We ran r2SCAN meta-GGA on Sc4B3C4 [Cmmm, No. 65] and found that its elastic constant (C11) is 342 GPa, its elastic constant (C12) is 59.6 GPa, its elastic constant (C13) is 88.4 GPa, its elastic constant (C22) is 308 GPa, its elastic constant (C23) is 61.3 GPa and its elastic constant (C33) is 308 GPa.
We ran r2SCAN meta-GGA on Ca2ScGaSe5 [Cmc21, No. 36] and found that its elastic constant (C44) is 23.9 GPa, its elastic constant (C55) is 31.4 GPa and its elastic constant (C66) is 26.6 GPa.